Computed values

| crystal | symmetry | theory | remark | highest zone-center phonon [cm⁻¹] |
|---|---|---|---|---|
| tetragonal LuVSe$_4$ | #141 | PET-OMAD-S+D3(BJ) (machine-learned potential) | without LO-TO splitting | 400 |